First-principles data

r²SCAN gives amorphous Al74Zr26 oxide (remark: a learned potential made the glass) a static relative permittivity of 13.1.

r²SCAN predicts that glassy B–Na–P–O (27.4 at.% B, 6.9 at.% Na, 6 at.% P and 59.7 at.% O) (remark: a learned potential made the glass) has a static relative permittivity of 4.82.

r²SCAN predicts that glassy Si–La–Zr–O (17.8 at.% Si, 13.9 at.% La, 3.9 at.% Zr and 64.3 at.% O) (remark: a learned potential made the glass) has a static relative permittivity of 12.9.

r²SCAN predicts that amorphous H42N27Si20C11 at 1.879 g/cm³ (remark: a learned potential made the glass) has a static relative permittivity of 4.86.

r²SCAN gives glassy La–Hf–O (22.2 at.% La, 14.8 at.% Hf and 63 at.% O) (remark: a learned potential made the glass) a static relative permittivity of 23.0.

r²SCAN gives glassy Si–B–Al–O–N (30.4 at.% Si, 4.4 at.% B, 2.2 at.% Al, 47.2 at.% O and 15.7 at.% N) (remark: a learned potential made the glass) a static relative permittivity of 5.09.

r²SCAN predicts that glassy Zn–Ge–W–In–O (17.1 at.% Zn, 11.4 at.% Ge, 5.3 at.% W, 4.2 at.% In and 62 at.% O) (remark: a learned potential made the glass) has a static relative permittivity of 12.0.

r²SCAN gives glassy B–Y–Si–P–O (14.6 at.% B, 11.2 at.% Y, 9.7 at.% Si, 1.9 at.% P and 62.7 at.% O) (remark: a learned potential made the glass) a static relative permittivity of 8.15.